Calculated properties

crystal  space group  case  functional  E_strained − E_unstrained [meV per atom]  ⟨σ_∥⟩ (tension positive) [GPa]
NaInO2  R-3m  +1.6% biaxial strain in the (0001) plane  DFT-PBE  4.880  3.851